Calculated properties

Ga2TiZr2 (space group Immm) by r2SCAN meta-GGA => quadrupole coupling size (Ti) 9.65 MHz, highest NQR line (Ti) 1.99 MHz, field gradient Vzz (Ga) 2.10 ×10²¹ V/m², field gradient's asymmetry (Ga) 0.78, quadrupole coupling size (Ga) 8.66 MHz, highest NQR line (Ga) 4.75 MHz